Simulation summary

## O at the Σ13 (31-40) symmetric tilt grain boundary about [0001] in hcp Ru, solute coverage of one atom per 0.83 nm²
PBEsol results
remark: the same calculation in r2SCAN missed its lab check
segregation energy at the most stable site, relative to an interstitial site in bulk Ru (negative = favorable segregation): -1.99 eV